Computed values

Formula, Space group, System, Functional, Remark, E_f [eV]
SZr2, P63/mmc, "neutral interstitial Kr atom (Kr_i), 24-atom cell, S-rich growth conditions", PET-OMat-S (machine-learned potential), -, 3.0
BeZnTe2, P-4m2, "neutral Zn vacancy, 32-atom cell, from the pure elements", hybrid DFT (HSE06), doubtful: it includes the strain energy of another functional's geometry, 3.1
Ag2Au3Bi3, P63/mcm, "neutral antisite Ag on the Au sublattice (Ag_Au), 32-atom supercell, elemental reference states", DFT-PBEsol, -, 0.2
GaMg3Zn8, Cm, "neutral interstitial B atom (B_i), 36-atom supercell, elemental reference states", DFT-PBEsol, -, 1.6
Al2TeSe4, I4/m, "neutral Te-on-Se antisite, 28-atom cell, from the pure elements", PBEsol+D3(BJ), doubtful: it includes the strain energy of another functional's geometry, 0.5
AlY2Zn, P4/mmm, "neutral Y-site vacancy (V_Y), 32-atom supercell, elemental reference states", r2SCAN+SOC, doubtful: it includes the strain energy of another functional's geometry, 2.3
Al3Ga4Sb7, R3, "neutral Sb-site vacancy (V_Sb) (next to 2 Al and 2 Ga), 28-atom supercell, elemental reference states", r2SCAN+rVV10, doubtful: it includes the strain energy of another functional's geometry, 3.7
Ag6BaSr2, P6/mmm, "neutral antisite Ba on the Sr sublattice (Ba_Sr), 27-atom supercell, elemental reference states", hybrid DFT (HSE06), doubtful: it includes the strain energy of another functional's geometry, 0.0
Cd2MgS2Te, P3m1, "neutral Cd-site vacancy (V_Cd) (next to 4 S), 24-atom supercell, elemental reference states", DFT-PBEsol, doubtful, 2.8
SrZnGa2Sn, Imm2, "neutral Ga vacancy (5-fold site), 25-atom cell, from the pure elements", DFT (r2SCAN), -, 1.1
GeS5Sr4, I4, "neutral S-site vacancy (V_S) (5-fold site), 40-atom supercell, elemental reference states", LAK, doubtful: it includes the strain energy of another functional's geometry, 4.0
MgZnSe2, Cm, "neutral Zn vacancy (site 3 of 3), 24-atom cell, from the pure elements", DFT (LDA), doubtful: it includes the strain energy of another functional's geometry, 3.7
Ni2ScZn10, P-1, "neutral Zn-site vacancy (V_Zn) (site 5 of 6), 26-atom supercell, elemental reference states", SevenNet-0 (machine-learned potential), -, 0.9
Cd3STe2, Imm2, "neutral S-site vacancy (V_S), 30-atom supercell, elemental reference states", DFT-PBEsol, -, 2.5
Al6CuTa, P4/mmm, "neutral antisite Al on the Ta sublattice (Al_Ta), 32-atom supercell, elemental reference states", MACE-MPA-0 (machine-learned potential), -, 1.2
Al3Hf2NiRh2Ti, Amm2, "neutral antisite Al on the Rh sublattice (Al_Rh), 27-atom supercell, elemental reference states", DFT-PBEsol, -, 1.3
CuGaRhTa, F-43m, "neutral Ga-site vacancy (V_Ga), 32-atom supercell, elemental reference states", DFT-PBEsol, -, 2.1
CaNi5, P6/mmm, "neutral Ca vacancy, 36-atom cell, Ni-rich", r2SCAN+rVV10, doubtful: it includes the strain energy of another functional's geometry, 3.1
CN7Zr8, P4/mmm, "neutral interstitial O atom (O_i), 32-atom supercell, elemental reference states", SevenNet-0 (machine-learned potential), -, -0.3
Y2RuNi3P4, P-4m2, "neutral P interstitial, 30-atom cell, from the pure elements", PET-MAD-S 1.6 (machine-learned potential), -, 2.3
Pd4Ag3Te, I4/mmm, "neutral Te vacancy, 32-atom cell, from the pure elements", DFT-PBEsol, -, 2.3
Al7As6Sb, R3m, "neutral Al-site vacancy (V_Al) (site 2 of 7), 42-atom supercell, elemental reference states", MACE-MPA-0 (machine-learned potential), -, 2.3
Al9MgSc2, P4/mmm, "neutral antisite Sc on the Mg sublattice (Sc_Mg), 48-atom supercell, elemental reference states", PET-OMAD-S (machine-learned potential), -, -1.9
Hf2CSn, R-3m, "neutral Hf interstitial, 28-atom cell, from the pure elements", DFT-PBEsol, -, 4.7